DFT results

Task: estimate the r²SCAN result for Ca4V2O9 (P21/c).
Answer: E_f -3.1 eV per atom

Task: estimate the r²SCAN result for Hg3Ge20Si3 (Pm-3n).
Answer: E_f 0.0 eV per atom

Task: estimate the r²SCAN result for CoRhAs (Pnma).
Answer: E_f -0.2 eV per atom

Q: What does r2SCAN+rVV10 give for Ga2AlS4 (R-3m)?
A: The E_f is -0.9 eV per atom.

Q: What does r2SCANh give for copper(I) vanadate (I-42m)?
A: The E_f is -1.4 eV per atom.

Q: What does r²SCAN give for Ti2Ta5W2Hg2B16 (R-3m)?
A: The E_f is -0.6 eV per atom.

Q: What does r²SCAN give for Ta3Ga2B4 (Immm)?
A: The E_f is -0.6 eV per atom.

Task: estimate the r2SCAN+rVV10 result for KTlIn2Se4 (P4/mcc).
Answer: E_f -0.9 eV per atom